BaWN$_{3}$ (space group P2$_{1}$/c) / HSE06 hybrid DFT / calculated VBM–CBM gap: 2.29 eV
bcc Mo(110)/orthorhombic BaSi$_{2}$O$_{5}$(100), lattice match 2 / r2SCAN+rVV10 with HSE06 band edges (remark: this method failed a lab check: a barrier's change between two metals on one substrate) / E$_{c}$ − E$_{F}$ at the interface: 1.70 eV / E$_{F}$ − E$_{v}$ at the interface: 4.98 eV
InSe(0001) [P6$_{3}$/mmc] covered by rhombohedral NaHF$_{2}$(01-12) / r2SCAN+rVV10 with HSE06 band edges / VBO (NaHF$_{2}$ − InSe): -4.21 eV / CBO (NaHF$_{2}$ − InSe): 4.08 eV
hexagonal Hf(0001)/hexagonal Mg(0001), lattice match 2 / r2SCAN+rVV10 / work of separation W$_{sep}$: 2.39 J m-2 / shortest film–substrate distance: 2.94 Å / contact potential V$_{c}$: 0.792 eV
TiIrGe (space group Pnma), (210) surface plane / r2SCAN meta-GGA / work function: 4.57 eV
Mg$_{2}$CdO$_{3}$ (space group P-3m1) / r2SCAN meta-GGA / heat of formation: -2.35 eV/atom
hexagonal C(0001)/orthorhombic SiSe$_{2}$(110) / r2SCAN+rVV10 (remark: this method failed a lab check: work of separation) / work of separation W$_{sep}$: 0.193 J m-2
cubic ZnGa$_{2}$O$_{4}$(111)/hexagonal K$_{3}$Bi(0001) / r2SCAN+rVV10 / work of separation W$_{sep}$: 1.71 J m-2 / shortest film–substrate distance: 2.46 Å / interface dipole: 0.985 eV
fcc Pb(100)/cubic BAs(110) / r2SCAN+rVV10 with HSE06 band edges (remark: this method failed a lab check: a barrier's change between two metals on one substrate) / E$_{c}$ − E$_{F}$ at the interface: 1.54 eV / E$_{F}$ − E$_{v}$ at the interface: 0.217 eV
cubic LaSe(100)/tetragonal NiF$_{2}$(100) / r2SCAN+rVV10 (remark: this method failed a lab check: work of separation) / work of separation W$_{sep}$: 1.21 J m-2
rutile IrO$_{2}$(100)/pyrochlore La$_{2}$Zr$_{2}$O$_{7}$(110) / r2SCAN+rVV10 / shortest film–substrate distance: 1.96 Å / interface dipole: 1.60 eV
orthorhombic CuTe(001)/rhombohedral Al$_{2}$O$_{3}$(0001) / r2SCAN+rVV10 with HSE06 band edges (remark: this method failed a lab check: a barrier's change between two metals on one substrate) / E$_{c}$ − E$_{F}$ at the interface: 6.26 eV / E$_{F}$ − E$_{v}$ at the interface: 1.94 eV
tetragonal FeGa$_{3}$(001)/cubic ZnGa$_{2}$O$_{4}$(100) / r2SCAN+rVV10 / shortest film–substrate distance: 1.97 Å / interface dipole: -0.990 eV
orthorhombic PdS$_{2}$(001)/tetragonal AlInP$_{2}$(112) [zincblende (110)], lattice match 2 / r2SCAN+rVV10 / work of separation W$_{sep}$: 0.348 J m-2 / shortest film–substrate distance: 2.16 Å / interface dipole: 0.349 eV
orthorhombic NiGe(011)/trigonal CaCd$_{2}$As$_{2}$(10-11) / r2SCAN+rVV10 / shortest film–substrate distance: 2.48 Å / interface dipole: 1.12 eV
rhombohedral KYS$_{2}$(0001)/cubic Ge(100), lattice match 2 / r2SCAN+rVV10 / work of separation W$_{sep}$: 0.389 J m-2 / shortest film–substrate distance: 3.41 Å / interface dipole: -3.05 eV